CsCdAuS2 (#67) / r2SCAN+rVV10 / main component V_zz of the EFG tensor at S 4.30 ×10²¹ V/m² / EFG asymmetry (S) 0.52 / magnitude of e²qQ/h at the S site 7.22 MHz / highest nuclear quadrupole resonance frequency of sulfur 3.77 MHz
Sr3In2As4 (#58) / r2SCAN+rVV10 / hull distance 0.0 meV/atom / cohesive energy per atom 3.66 eV/atom / density 5.12 g cm⁻³
LiTl2CdCl5 (Cmc21) / r2SCAN+rVV10 / mean atoms-in-molecules (AIM) charge on Li 0.90 e / mean atoms-in-molecules (AIM) charge on Tl 0.75 e / mean atoms-in-molecules (AIM) charge on Cd 1.21 e / mean atoms-in-molecules (AIM) charge on Cl -0.72 e
ScMgZnAl (#216) / DFT (r2SCAN) / volume per atom 18 A^3/atom
MnS2O6F2 (#147) / r2SCAN+U+rVV10 / magnitude of e²qQ/h at the S site 13.5 MHz / highest nuclear quadrupole resonance frequency of sulfur 6.73 MHz / main component V_zz of the EFG tensor at O 13.6 ×10²¹ V/m² / EFG asymmetry (O) 0.16 / magnitude of e²qQ/h at the O site 8.42 MHz / highest nuclear quadrupole resonance frequency of oxygen 2.51 MHz
YCu2ScTe4 (#10) / r2SCAN+rVV10 / Cu–Te nearest-neighbor distance 2.57 Å / Sc–Te nearest-neighbor distance 2.96 Å / Y–Te nearest-neighbor distance 3.00 Å
Zr3TiCo8 (#160) / DFT (r2SCAN) / ω_p 2.86 eV / rms Fermi velocity ⟨v_F²⟩^(1/2) 2.72 ×10⁵ m/s / ρ_0λ product 17.9 ×10⁻¹⁶ Ω m² / ω_p,min 2.69 eV / ħω_p (max) 2.95 eV / electrical resistivity times electron mean free path (ρ·λ) for transport along the best axis 16.9 ×10⁻¹⁶ Ω m²
Mg30MnVO32 (P4/mmm) / r2SCAN+U / 3d orbital population per Mn atom (occupied states) 5.2 / Mn 3d-band center vs. VBM (occupied states) -3.63 eV / 3d orbital population per V atom (occupied states) 3.6 / V 3d-band center vs. VBM (occupied states) -1.07 eV / 2p orbital population per O atom (occupied states) 5.5 / O 2p-band center vs. VBM (occupied states) -4.87 eV
Rb3Ca2UTe6 (#12) / r2SCAN+rVV10 shifted to the HSE06 gap / calculated absorption onset relative to the band gap 0.05 eV / direct optical absorption onset E_onset at 10 μm⁻¹ 1.76 eV / direct-transition absorption coefficient α(589 nm) 8.7 per μm / limiting efficiency of a 0.5-micrometre-thick solar cell based on the direct absorption spectrum 28.7 %
ZnAlPS (#160) / DFT (r2SCAN) / magnitude of e²qQ/h at the S site 0.762 MHz / highest nuclear quadrupole resonance frequency of sulfur 0.381 MHz
Ti6Al2C (#225) / DFT (r2SCAN) / real dielectric function ε_1(633 nm) 5.2 / imaginary relative permittivity (2nk) at 633 nm 18
TaMo3 (Imma) / DFT (r2SCAN) / ω_p 6.39 eV / rms Fermi velocity ⟨v_F²⟩^(1/2) 7.89 ×10⁵ m/s / ρ_0λ product 10.2 ×10⁻¹⁶ Ω m² / ω_p,min 5.40 eV / ħω_p (max) 7.07 eV / electrical resistivity times electron mean free path (ρ·λ) for transport along the best axis 8.26 ×10⁻¹⁶ Ω m²
Cs3Zr2I9 (#194) / r2SCAN+rVV10 / in-plane (ab) hole effective mass 2.5 m_0 / c-axis hole mass m_h,c 14 m_0
Cs2SiSe4 (#12) / r2SCAN+rVV10 shifted to the HSE06 gap / direct optical absorption onset E_onset at 1 μm⁻¹ 3.17 eV / calculated absorption onset relative to the band gap 0.29 eV / direct optical absorption onset E_onset at 10 μm⁻¹ 3.36 eV / direct-transition absorption coefficient α(589 nm) 0.00 per μm / limiting efficiency of a 0.5-micrometre-thick solar cell based on the direct absorption spectrum 3.5 %
Zr5CSb3 (#193) / DFT (r2SCAN) / lightness in the CIE L*a*b* color space 76 / CIELAB a* 2 / CIELAB yellow-blue coordinate b* 0.00 / CIELAB chroma 2
Sr2PtSn2 (C2/m) / DFT (r2SCAN) / Pt–Sn nearest-neighbor distance 2.71 Å / Sr–Pt nearest-neighbor distance 3.34 Å / Sr–Sn nearest-neighbor distance 3.36 Å
AuSn3Te4 (#160) / r2SCAN+rVV10 / mean atoms-in-molecules (AIM) charge on Au -0.23 e / mean atoms-in-molecules (AIM) charge on Sn 0.68 e / mean atoms-in-molecules (AIM) charge on Te -0.45 e
K2TlAlF6 (#148) / DFT (r2SCAN) / CBM effective mass 1.40 m_0
Rb4SmTm3Se8 (R-3m) / r2SCAN+rVV10 shifted to the HSE06 gap / refractive index extrapolated to infinite wavelength 2.27 / ε_inf 5.16 / optical constant n at 589 nm 2.41 / long-wavelength birefringence 0.104 / Δn(589 nm) 0.145 / direct optical absorption onset E_onset at 1 μm⁻¹ 3.44 eV
Li2AuCd2 (#12) / DFT (r2SCAN) / real dielectric function ε_1(633 nm) -18 / imaginary relative permittivity (2nk) at 633 nm 9.5
Mg2Ga2Se2S3 (#164) / r2SCAN+rVV10 / S 3p-band center vs. VBM (occupied states) -1.95 eV
Sc8AsSe4S3 (#166) / DFT (r2SCAN) / volume-normalized absorption cross section of a small nanosphere in water (400–700 nm) 29 μm²/μm³ / volume-normalized absorption cross section of a small nanosphere in water (700–1350 nm) 10 μm²/μm³
SrPdZn (#187) / DFT (r2SCAN) / lightness in the CIE L*a*b* color space 82 / CIELAB a* -7 / CIELAB yellow-blue coordinate b* 10 / CIELAB chroma 12
LaMg4Ni (#51) / DFT (r2SCAN) / Fermi-level density of states 0.68 per eV per atom